## Y3.75Lu1.25Ge3 (space group P6_3/mcm), random substitutional alloy
r2SCAN meta-GGA results
mixing enthalpy: 5.3 meV atom⁻¹
alloy interaction parameter: 0.045 eV per shared site
density: 6.50 g/cm³
V/V_Vegard − 1: 0.1 %

## CdxMg1−xSe (x = 0.257) (space group F-43m), random substitutional alloy
r2SCAN+rVV10 results
mixing enthalpy: 1.2 meV atom⁻¹
alloy interaction parameter: 0.012 eV per shared site
density: 3.93 g/cm³
V/V_Vegard − 1: -0.1 %